At the DFT (r2SCAN) level, Ir1 Ni3 Sc2 Si4 (P-4m2) shows a silicon 3p occupation number per atom of 3.1 and a normalized first moment of the occupied Si 3p projected density of states about EF of -4.26 eV.